First-principles data

At the hybrid DFT (HSE06) level, a Cd atom occupying an Ag lattice site in Sr3CaAg4 (#123) (site fraction 1/16) shows a density of states within about 0.4 eV of the Fermi level of 0.638 states/eV per atom.

According to rSCAN, B2 IrAl (#221) has a density of states within about 0.4 eV of the Fermi level of 0.340 states/eV per atom.

At the r2SCAN-L level, a Zn atom occupying a Pd lattice site in La2CoPdC (#123) (site fraction 1/6) shows a density of states within about 0.4 eV of the Fermi level of 0.569 states/eV per atom.

At the DFT (r2SCAN) level, Zr3VO (#63) shows a density of states within about 0.4 eV of the Fermi level of 0.647 states/eV per atom, a spin polarisation near the Fermi level of -14.11 % and a largest spin moment on one atom of 1.969 μB.